Computed values

Formula; Case; Method; Remark; Lower-bound estimate of the decadic logarithm of the uptake-rate ratio of TiN(100) to HfO2 at 250 °C; Lower-bound estimate of the decadic logarithm of the uptake-rate ratio of TiN(100) to HfO2 at 400 °C; Lower-bound estimate of the decadic logarithm of the uptake-rate ratio of TiN(100) to HfO2 at 550 °C; Upper limit of log10 of the uptake rate on TiN(100) over that on HfO2 at 250 °C; Upper limit of log10 of the uptake rate on TiN(100) over that on HfO2 at 400 °C; Upper limit of log10 of the uptake rate on TiN(100) over that on HfO2 at 550 °C
bare TiN(100) versus amorphous HfO2 with 6.7 OH per nm²; "initial uptake of MoO2Cl2 after the inhibitor butylphosphonic acid (100 Pa; a layer with a one-molecule gap in each cell wherever it stays), precursor at 10 Pa"; transition-state theory on optB88-vdW//r2SCAN+rVV10 (no better than guessing on published processes); "r2SCAN+rVV10 missed its lab check on sticking probabilities; first steps on ideal surfaces, not a film's selectivity; one patch of a glass that a learned potential made; the limits are for a further step that takes 1 s or no time; this approach missed its lab check on selectivity; uptake on HfO2 is rough; uptake on TiN(100) is rough"; -5.5; -5.0; -4.4; -2.6; -2.2; -1.9